Simulation summary

formula, space group, case, measured, functional, result
willemite-II Si3N4, -, at 12 GPa, Si3N4 (amorphous) at ambient pressure: electronic permittivity 4.2, DFT (PBEsol), lowest optical phonon at the zone centre (negative if imaginary) 268.9 cm⁻¹; mean electronic relative permittivity 4.665
stannite Cu2CdSiTe4, -, at 8 GPa, -, DFT (PBEsol), lowest optical phonon at the zone centre (negative if imaginary) 15.17 cm⁻¹
ordered Na0.5Li0.5Br, P4/mmm, at the lattice parameters of NaLiCl2, -, DFT-LDA, lowest optical phonon at the zone centre (negative if imaginary) 61.12 cm⁻¹
GaS, -, nanosheet, -, DFT (PBE), lowest optical phonon at the zone centre (negative if imaginary) 68.24 cm⁻¹
layered LiCoO2, R-3m, "+4.5% uniaxial deformation along [0001], cell otherwise fixed", -, DFT (PBEsol), lowest optical phonon at the zone centre (negative if imaginary) 193.4 cm⁻¹
BaSrTi2O6, R3m, -, -, MACE-MPA-0 (machine-learned potential), lowest optical phonon at the zone centre (negative if imaginary) 81.74 cm⁻¹
L10 NiFe, -, "+1.6% uniaxial deformation along [001], cell otherwise fixed", -, DFT (PBEsol), lowest optical phonon at the zone centre (negative if imaginary) 202.6 cm⁻¹
ordered In0.5Ga0.5Se, -, nanosheet, -, PET-OMAD-S+D3(BJ) (machine-learned potential), lowest optical phonon at the zone centre (negative if imaginary) 39.10 cm⁻¹
Ge2SSe, -, sheet, -, DFT-LDA, lowest optical phonon at the zone centre (negative if imaginary) 79.32 cm⁻¹
CuSbPBr, P3m1, -, -, MACE-MPA-0+D3(BJ) (machine-learned potential), lowest optical phonon at the zone centre (negative if imaginary) 44.45 cm⁻¹
BAlAsSb, Pmm2, -, -, DFT (PBE), lowest optical phonon at the zone centre (negative if imaginary) 76.23 cm⁻¹
Sc3La, Fm-3m, -, -, DFT (PBE), lowest optical phonon at the zone centre (negative if imaginary) 99.26 cm⁻¹